{"compound": "BeAlGaTe3Se", "space_group": "P1", "method": "DFT-PBEsol", "remark": "doubtful", "direction-averaged optical dielectric constant": 9.123, "polarization-averaged long-wavelength refractive index": 3.020}
{"compound": "Zn6Se2Te3S", "space_group": "P1, no. 1", "method": "DFT-PBEsol", "remark": "doubtful", "direction-averaged optical dielectric constant": 8.195, "polarization-averaged long-wavelength refractive index": 2.863}
{"compound": "Si2O3 (silicon sesquioxide)", "space_group": "P21/c, no. 14", "method": "DFT-r2SCAN", "remark": "doubtful", "direction-averaged optical dielectric constant": 6.062, "polarization-averaged long-wavelength refractive index": 2.462, "experiment": "Si2O3 (phase not stated): refractive index = 1.55 (film, at 1000 nm)"}
{"compound": "Li3PSe4 (lithium tetraselenophosphate)", "space_group": "Pmn21, no. 31", "system": "under 3 GPa", "method": "r2SCAN+D3(BJ)", "direction-averaged optical dielectric constant": 4.842, "polarization-averaged long-wavelength refractive index": 2.200}
{"compound": "Li3NbO4", "space_group": "I4/mmm", "system": "at 6 GPa", "method": "DFT-PBEsol", "remark": "doubtful", "direction-averaged optical dielectric constant": 4.998, "polarization-averaged long-wavelength refractive index": 2.236}
{"compound": "BaPb3F8", "space_group": "Pm-3m, no. 221", "method": "DFT-PBEsol", "direction-averaged optical dielectric constant": 3.137, "polarization-averaged long-wavelength refractive index": 1.771, "extraordinary minus ordinary refractive index": 0.000}
{"compound": "CdMgSSe", "space_group": "R3m, no. 160", "system": "-1.5% (0001) biaxial strain", "method": "DFT-PBEsol", "remark": "doubtful", "direction-averaged optical dielectric constant": 5.640, "polarization-averaged long-wavelength refractive index": 2.375}
{"compound": "CaBiBS4", "space_group": "C2/m, no. 12", "method": "DFT-PBEsol", "direction-averaged optical dielectric constant": 7.057, "polarization-averaged long-wavelength refractive index": 2.656}
{"compound": "Cd2GeSiAs3P", "space_group": "P1", "method": "DFT-r2SCAN", "remark": "doubtful", "direction-averaged optical dielectric constant": 12.02, "polarization-averaged long-wavelength refractive index": 3.467}
{"compound": "Rb2KTlCl4", "space_group": "P2/m, no. 10", "method": "HLE16", "direction-averaged optical dielectric constant": 2.183, "polarization-averaged long-wavelength refractive index": 1.478}
{"compound": "Zn2Cd2SeTe3", "space_group": "Amm2", "method": "DFT-r2SCAN", "remark": "doubtful", "direction-averaged optical dielectric constant": 7.544, "polarization-averaged long-wavelength refractive index": 2.747}
{"compound": "NbRhGe", "space_group": "F-43m, no. 216", "method": "DFT-PBEsol", "remark": "doubtful", "direction-averaged optical dielectric constant": 22.81, "directionally averaged lattice thermal conductivity κL at room temperature [W m-1 K-1]": 34.12, "mean phonon thermal conductivity κph at room temperature, excluding phonon-isotope scattering [W m-1 K-1]": 36.63, "polarization-averaged long-wavelength refractive index": 4.776}